Simulation summary

crystal  space group  case  functional  remark  result
Zr5FePt2(100) surface  Pbam, orthorhombic  10.7-Å-thick slab  r²SCAN+rVV10  -  work function φ 3.2 eV
LaCoH6  R-3m  Ba substituting for La, 1 in 4  PET-OMat-S+D3(BJ) (machine-learned potential)  -  substitution energy E_sub 2.1 eV
ordered BaZr0.5Ti0.5O3  Fm-3m, cubic  Ba_Ti^{0}, supercell size: 40 atoms, reference: pure elements  SevenNet-0+D3(BJ) (machine-learned potential)  -  defect formation enthalpy ΔH_f 9.7 eV
LaAg2Sn  P6_3/mmc, hexagonal  -  PBEsol  -  lowest q = 0 optical phonon frequency ν_opt (minus sign if imaginary) 58.77 cm⁻¹
Ag2CuSbTe4(100) surface  I-42m, tetragonal  15.5-Å-thick slab  HSE06  doubtful: it includes the strain energy of another functional's geometry  surface energy per unit area 0.4 J/m2
orthorhombic YFeO3(001) surface  Pnma, orthorhombic  5.1-Å-thick slab  r2SCAN  -  net spin moment 0.8 μ_B/atom
Ni3Ge2(0001) surface  R-3m, rhombohedral  12.2-Å-thick slab  PBEsol+DMFT  -  largest local d moment surviving at long times in the paramagnet 0.076 Bohr magnetons; largest instantaneous d-shell magnetic moment 1.005 Bohr magnetons; ratio of the quasiparticle effective mass to the band mass 1.326
PbSnS2  R-3m, rhombohedral  Cu_Sn, 12.5% Cu substitution  PBEsol+U  -  computed ε(lowest unoccupied) − ε(highest occupied) 0.000 eV